First-principles data

HfN (P6_3/mmc, hexagonal)
functional: r²SCAN
remark: doubtful
mean carrier speed at the Fermi energy: 5.078 10⁵ m/s

PdAu2 (I4/mmm, tetragonal)
functional: WC
mean carrier speed at the Fermi energy: 7.984 10⁵ m/s

alpha′-Ag3In
functional: r2SCAN+SOC
mean carrier speed at the Fermi energy: 12.44 10⁵ m/s

TiSi (P6_3/mmc, hexagonal)
functional: r²SCAN
mean carrier speed at the Fermi energy: 3.976 10⁵ m/s

InGaNSb (R3m, rhombohedral)
functional: PBEsol
remark: doubtful
mean carrier speed at the Fermi energy: 4.460 10⁵ m/s

BaSi (Cmcm)
functional: r²SCAN
remark: doubtful
mean carrier speed at the Fermi energy: 3.011 10⁵ m/s

ordered Hf0.5Zr0.5N (P-6m2, hexagonal)
functional: PBEsol
remark: doubtful
mean carrier speed at the Fermi energy: 4.806 10⁵ m/s

Ta2AsP (P-6m2)
functional: PBE
remark: doubtful
mean carrier speed at the Fermi energy: 3.172 10⁵ m/s

TaNbC (P3m1, trigonal)
functional: PBE
remark: doubtful
mean carrier speed at the Fermi energy: 3.310 10⁵ m/s

Ag
functional: PBE
mean carrier speed at the Fermi energy: 14.32 10⁵ m/s

1T-PdTe2
functional: WC
remark: doubtful
mean carrier speed at the Fermi energy: 6.140 10⁵ m/s

GdEuO2 (R3m)
functional: PBE
mean carrier speed at the Fermi energy: 1.973 10⁵ m/s
largest on-site spin moment: 6.747 μB

CsCl-type MnPd
functional: PBEsol
remark: not the ground state; doubtful
mean carrier speed at the Fermi energy: 4.960 10⁵ m/s

rock-salt CdSe
functional: PW91
mean carrier speed at the Fermi energy: 4.102 10⁵ m/s

MoCo (P4/mmm, tetragonal)
functional: r²SCAN
mean carrier speed at the Fermi energy: 6.101 10⁵ m/s

MoSiC2 (P3m1, trigonal)
functional: PW91
mean carrier speed at the Fermi energy: 3.570 10⁵ m/s